## TiAl intermetallic in P-6m2, no. 187, Zr_Ti center, 1/18 substitution
PBE results
remark: doubtful: it includes the strain energy of another functional's geometry
substitutional energy: 0.11 eV

## K2H4PN in Pm, no. 6, Ba_K center (14-fold site), 1/8 substitution
PET-OMat-S (machine-learned potential) results
substitutional energy: -0.89 eV

## ZnN2O6 in Pa-3, no. 205, Al_Zn center, 1/4 substitution
MACE-MPA-0+D3(BJ) (machine-learned potential) results
substitutional energy: -2.67 eV

## ordered W0.25Mo0.75N in P-6m2, no. 187, O_N center (next to 3 Mo and 3 W), 1/16 substitution
PBEsol results
substitutional energy: -0.05 eV

## CuAgGa2Se4 (copper silver gallium selenide) in I-4, no. 82, Pb_Cu center, 1/4 substitution
PBEsol results
substitutional energy: 1.35 eV

## Te2S in C2, no. 5, Sb_Te center, 1/16 substitution
PBE+D3(BJ) results
remark: doubtful: it includes the strain energy of another functional's geometry
substitutional energy: -0.04 eV

## ordered Mg0.25Zn0.5Hg0.25Se in Pmm2, no. 25, S_Se center (next to 2 Hg and 2 Zn), 1/16 substitution
PBE results
substitutional energy: -0.04 eV

## HfMoC (hafnium molybdenum carbide) in P3m1, no. 156, Zr_Hf center, 1/9 substitution
r²SCAN+rVV10 results
remark: doubtful: it includes the strain energy of another functional's geometry
substitutional energy: 0.28 eV